optB88-vdW run on Cd2HgZnSeS3 (Pmm2) finished: mean electron mass = 0.06 m_e